DFT results

HfZrInAl intermetallic (space group P4mm, No. 99), Fe dopant on an Al site, on 1 of 8 sublattice sites by DFT-r2SCAN -> substitution energy 1.06 eV
SnGe3Si10 (space group R3m, No. 160), P dopant on a Si site (site 7 of 10), on 1 of 30 sublattice sites by DFT-PBEsol -> substitution energy 0.23 eV
Cu3P (space group P63cm), Sn substituting for P, 1 in 6 by DFT-HSE06 -> substitution energy 1.03 eV
BaUSi2O8 (space group Cmcm), In substituting for Si, 1 in 4 by DFT-PBEsol -> substitution energy 6.88 eV